Computed values

Q: What does DFT (PBEsol) give for cubic Mn4Ru8SbAs3 (Pm-3m)?
A: The alloy formation enthalpy from the Fm-3m parent compounds MnRu2Sb and MnRu2As is 8.082 meV atom⁻¹.